Computed values

Task: estimate the HISS result for the (Vac_N + Ti_Si) complex in β-Si3N4 (N site, CN = 3 (Si), d_avg = 1.73 Å, M = 0 μB (q = -1), 1 μB (q = -2), metastable at q = -2) (remark: such barriers missed their lab check, and real ones can be far lower).
Answer: classical capture barrier from the configuration-coordinate curves (electron capture at charge -1) 0.76 eV and Marcus capture barrier (electron capture at charge -1) 0.76 eV

Task: estimate the ωB97X-D3(BJ) result for the reactant complex of the gas-phase abstraction Mo(PhMe)2 + H → Mo(cyclo[C(CH2)CHCHCHCHCH])(PhMe) + H2 (spin doublet).
Answer: C-H distance (bond that the reaction breaks) 1.10 Å, C-H Mayer bond order (bond that the reaction breaks) 0.96, H-H distance (bond that the reaction forms) 5.10 Å and H-H Mayer bond order (bond that the reaction forms) 0.00